Calculated properties

| Compound | Space group | Case | Method | Result |
|---|---|---|---|---|
| AgCuCdGeSe4 | I-4 | holes | HSE06+SOC | peak thermoelectric power factor per relaxation time at 300 K 10 ×10¹⁰ W/(m K² s); peak thermoelectric power factor per relaxation time at 600 K 35 ×10¹⁰ W/(m K² s); peak thermoelectric power factor per relaxation time at 900 K 64 ×10¹⁰ W/(m K² s) |
| β-yttrium disilicate | C2/m, #12 | holes | r²SCAN+SOC | Seebeck coefficient (1e+18 cm⁻³ doping, 600 K) 795 μV K⁻¹; Seebeck coefficient (1e+19 cm⁻³ doping, 600 K) 597 μV K⁻¹; Seebeck coefficient (1e+20 cm⁻³ doping, 600 K) 400 μV K⁻¹; Seebeck coefficient (1e+21 cm⁻³ doping, 600 K) 211 μV K⁻¹ |